DFT results

We ran r2SCAN on Ge6O (No. 162) (remark: doubtful) and found that its electronic density of states near the Fermi level (within about 0.2 eV) is 0.420 states/eV per atom.